DFT-r2SCAN run on KAgCu2Br4 [I222] finished: theoretical Eg^dir = 2.601 eV
r2SCAN+D4 run on Au2O3 [Fdd2] finished: theoretical Eg^dir = 1.584 eV
DFT-HSE06 run on Ag2AlAsS4 [P1], (001) plane strained biaxially by +1.6% finished: theoretical Eg^dir = 2.137 eV
DFT-HSE06 run on AgCuRb2Se4Zn2 [C2/m] finished: theoretical Eg^dir = 2.758 eV
mTASK run on Cs2AgRhCl6 [P-3m1], -2% biaxial strain in the (10-10) plane finished: theoretical Eg^dir = 1.948 eV
DFT-HSE06 run on AlO6Sr2Ta [P4/mmm] finished: theoretical Eg^dir = 3.095 eV
HSE06+D3(BJ) run on SiS2 [P21/c] finished: theoretical Eg^dir = 4.130 eV
WC run on Br3Hg [C2] finished: theoretical Eg^dir = 2.078 eV
HISS+SOC run on BrGeI [Pmn21] finished: theoretical Eg^dir = 2.571 eV
WC run on B2NP [I-42d], +2% uniaxial strain along [100] finished: theoretical Eg^dir = 2.101 eV
DFT-HSE06 run on Al4In3P7 [R3m], with the lattice vectors of In3Al4As7 finished: theoretical Eg^dir = 1.851 eV
r2SCAN+rVV10 run on Zr3Si3N8 [R-3m] finished: theoretical Eg^dir = 1.912 eV
DFT-HSE06 run on S4Se2Sn3 [P3m1] finished: theoretical Eg^dir = 2.012 eV
CAM-B3LYP run on LaSb2O4Br [P4/mmm] finished: theoretical Eg^dir = 5.177 eV
DFT-HSE06 run on Pb7SSe5Te [R3m] finished: theoretical Eg^dir = 0.708 eV
DFT-HSE06 run on In3N7Sc4 [Immm] finished: theoretical Eg^dir = 2.586 eV
DD-r2SCANH+SOC run on F6KP [R-3] finished: theoretical Eg^dir = 14.72 eV
r2SCAN+rVV10 run on AlInMgO4 [R3m], uniaxially strained by +2% along [0001], zero transverse strain finished: theoretical Eg^dir = 3.331 eV
DFT-HSE06 run on MgZn3Se3Te [P3m1], -0.5% biaxial strain in the (11-20) plane finished: theoretical Eg^dir = 1.513 eV, elastic strain energy = 0.378 meV/atom, mean in-plane normal stress in the tension-positive convention = -0.477 GPa
M08-HX run on Al4As2PSb [R3m] finished: theoretical Eg^dir = 3.609 eV
HSE06@PBE run on CaMg2Sb2 [P-3m1], at a pressure of 2 GPa finished: theoretical Eg^dir = 2.013 eV
sX-LDA run on BiLi2Rb [R-3m] finished: theoretical Eg^dir = 0.303 eV
DFT-PBEsol run on Cl2FNa [P4/mmm] finished: theoretical Eg^dir = 1.653 eV
DFT-r2SCAN run on Ga2STe2 [Imm2] finished: theoretical Eg^dir = 1.919 eV